Within GGA-PBEsol, Na<sub>2</sub>GaAlO<sub>4</sub> (I-4, No. 82) (remark: doubtful) is found to have a m<sub>h</sub>* (harmonic average over directions) of 2.860 m_0.
LaTaN<sub>2</sub>O (Fmmm, No. 69) was studied in MS1 (remark: doubtful), where its m<sub>h</sub>* (harmonic average over directions) equals 0.307 m_0.
Ga4Te2SeS (Pm) was studied in SCAN, where its m<sub>h</sub>* (harmonic average over directions) equals 0.299 m_0.
Within mTASK, MgAg<sub>2</sub>SiTeS<sub>3</sub> (Cm, No. 8) is found to have a m<sub>h</sub>* (harmonic average over directions) of 0.863 m_0.
Within PBEsol+D3, a sheet of LaH2I (P-3m1) (1 layer) is found to have a m<sub>h</sub>* (harmonic average over directions) of 1.155 m_0.
Sn<sub>2</sub>GeSe<sub>3</sub> (P3m1, No. 156) was studied in r2SCAN meta-GGA (remark: doubtful), where its m<sub>h</sub>* (harmonic average over directions) equals 0.233 m_0.
Within rVV10, a sheet of Zr4S7Se (Cm) (3 layers) is found to have a m<sub>h</sub>* (harmonic average over directions) of 0.270 m_0.
Na<sub>4</sub>SiCN<sub>4</sub> (C2/m, No. 12) was studied in DFT-LDA, where its m<sub>h</sub>* (harmonic average over directions) equals 2.135 m_0 and its formation energy referenced to the C2/m phases of Na<sub>2</sub>CN<sub>2</sub> and Na<sub>2</sub>SiN<sub>2</sub> equals 27.18 meV per atom.